Compound; Space group; System; Theory; Density of states within about 0.2 eV of the Fermi energy [states/eV per atom]
Ti₃Ga; Pm3̄m, cubic; (111)-oriented surface, film 11.5 angstroms in thickness; GGA-PBEsol; 1.467
Pt₂Au₃Ag₂; C2/m, monoclinic; -; r2SCAN+SOC; 0.397
Ti4IrAu; P4/mmm; (101) surface, 11.6 Å film; GAM; 0.785
HfZrAg; I4mm, tetragonal; (110)-oriented surface, film 9.0 angstroms in thickness; r²SCAN; 1.169